According to r2SCAN+rVV10, a sheet of GaIn5Se6 (+3% equibiaxial in-plane strain) has an ionization potential of 6.07 eV.

At the PBE+D3(BJ) level, a sheet of Sb2Se2Te (remark: doubtful) shows an ionization potential of 5.35 eV.

According to GGA-PBE, a sheet of ordered SnS1.5Se0.5 (+1% equibiaxial in-plane strain) (remark: doubtful) has an ionization potential of 6.18 eV.

According to r²SCAN, a sheet of HfS3SeSn has an ionization potential of 6.77 eV.

According to GGA-PBEsol, a sheet of SrO has an ionization potential of 3.32 eV.

At the r²SCAN level, a sheet of magnesium monoxide (MgO) shows an ionization potential of 5.19 eV.

At the r2SCAN+rVV10 level, a sheet of HfSSe (+2% equibiaxial in-plane strain) (remark: doubtful) shows an ionization potential of 6.31 eV.

At the r²SCAN level, a sheet of MoTe2 (-1% biaxial strain in its plane) shows an ionization potential of 5.02 eV.

At the LDA+U level, a sheet of ordered W0.5Mo0.5O3 (+2.4% equibiaxial in-plane strain) (remark: doubtful) shows an ionization potential of 8.22 eV.

According to GGA-PBE, a sheet of manganous iodide (MnI2) has an ionization potential of 5.47 eV.

According to GGA-PBEsol, a sheet of gallium monotelluride (GaTe) has an ionization potential of 5.32 eV.

At the HSE06 level, a sheet of WSeTe (remark: doubtful) shows an ionization potential of 5.65 eV.

At the r2SCAN+rVV10 level, a sheet of CdMoO6Te (+3% in-plane uniaxial strain perpendicular to the shortest lattice vector) shows an ionization potential of 8.32 eV.

At the HSE06 level, a sheet of ordered WS1.5Te0.5 (remark: doubtful) shows an ionization potential of 5.22 eV.

At the RPBE+D3 level, a sheet of Bi2Se2Te (-0.8% equibiaxial in-plane strain) shows an ionization potential of 5.83 eV.

At the HSE06 level, a sheet of HfSTe (+1% biaxial strain in its plane) (remark: doubtful) shows an ionization potential of 4.83 eV.

According to HSE06, a sheet of FeH2O2 (+0.5% equibiaxial in-plane strain) has an ionization potential of 2.54 eV.

According to r²SCAN, a sheet of Sb2SeTe2 (remark: doubtful) has an ionization potential of 5.56 eV.

According to rev-vdW-DF2, a sheet of ordered PbS0.5Se0.5 (using the Sn2SSe cell parameters) (remark: doubtful: the k-points may have missed a band edge, or a crossing of bands) has an ionization potential of 4.36 eV.

At the HSEsol level, a sheet of ordered GeS1.5Se0.5 (using the Sn2S3Se cell parameters) (remark: doubtful) shows an ionization potential of 6.98 eV.

At the GGA-PBE level, a sheet of I2NiO8 shows an ionization potential of 7.83 eV.

At the optB88-vdW level, a sheet of GeSb2SeTe3 (+4% equibiaxial in-plane strain) (remark: doubtful) shows an ionization potential of 4.94 eV.

According to GGA-PBE, a sheet of ordered W0.5Mo0.5Se2 has an ionization potential of 5.18 eV.

According to LDA, a sheet of ClGe2N (+2% equibiaxial in-plane strain) has an ionization potential of 5.00 eV.

According to PBE0@PBE, a sheet of In2SeS (remark: doubtful) has an ionization potential of 7.15 eV.

According to HSEsol, a sheet of CdI2 (+1% biaxial strain in its plane) has an ionization potential of 7.07 eV.

At the HSE06 level, a sheet of MoSSe (remark: doubtful) shows an ionization potential of 6.42 eV.

At the GGA-PBE level, a sheet of ordered As2S1.5Se1.5 (remark: doubtful) shows an ionization potential of 5.24 eV.

According to GGA-PBEsol, a sheet of BiSb2ScTe6 (remark: doubtful) has an ionization potential of 5.38 eV.

At the PBE0@PBE level, a sheet of cadmium dichloride (CdCl2) shows an ionization potential of 9.30 eV.

At the GGA-PBEsol level, a sheet of ordered W0.5Mo0.5O2 shows an ionization potential of 6.56 eV.

According to r²SCAN, a sheet of ordered Mo0.5W0.5Te2 has an ionization potential of 4.91 eV.